With GLLB-SC, we obtain for monazite-type SrSeO₄ a calculated difference between the direct and fundamental band gaps (GLLB-SC) of 0.02 eV.
With r2SCAN, we obtain for gamma-TiH (P4₂/mmc) a phonon-limited resistivity at room temperature along the most conductive direction (r2SCAN, with any spin-orbit correction) of 16.59 μΩ-cm.
With Boltzmann equation in r2SCAN+U, we obtain for Ti₃V₂O₉ (C2/c) (remark: without scattering by spins) a ratio of maximum to minimum directional lattice thermal conductivity at room temperature from the Boltzmann transport equation with r2SCAN+U of 1.09, a κ_lat along the lowest-conductivity axis (T = 300 K, BTE, r²SCAN+U) of 6.36 W m-1 K-1 and an average κ_lat (r2SCAN+U, 300 K) of 6.57 W m-1 K-1.
With r2SCAN, we obtain for RhAg7 (Fm-3m) a magnetic moment per atom of 0.0 Bohr magnetons per atom.
Calculations on Sr₂SbH (P4/mmm) with r2SCAN+rVV10 yield a V/N of 30 Å³ per atom.
With r2SCAN, we obtain for Zr₂Mn₃Ni (R3̄m) an elastic shear modulus of 82 GPa and a tensile modulus of 197 GPa.
With r2SCAN, we obtain for SrCeO3 (R3c) a r2SCAN Boltzmann-transport lattice thermal conductivity κl along the best-conducting direction at 600 K of 2.30 W m-1 K-1.
With r2SCAN, we obtain for Ca₂BiMnO₆ (P2₁/c) a tensile modulus of 189 GPa.